Calculated properties

compound	case	method	d_NN(Ce–O) at q = -1 [angstrom]	Ce displacement from the ideal lattice site, charge state -1 [angstrom]
α-quartz germanium dioxide	Ce-on-Ge substitution	DD-RSH-CAM	2.19	0.32